HSE12s gives ZrSi2 (zirconium disilicide) [Cmcm] a computed band gap of 0.00 eV. Experimentally, it has a band gap of 0 eV (metallic, no gap).
GW (G0W0 from r2SCAN) predicts that BaO3Pd [P63mc] has a computed smallest direct gap of 3.381 eV.
HSE03 predicts that ZnCu [P-6m2] has a computed band gap of 0.00 eV. When ZnCu (Pm-3m) is measured, the band gap is 0 eV (metallic, no gap).
r2SCAN meta-GGA gives AlAs4Ga2In [Pmm2] (+2.4% biaxial strain in (100), no Poisson relaxation) (remark: without LO-TO splitting) a highest zone-center phonon of 356 cm⁻¹.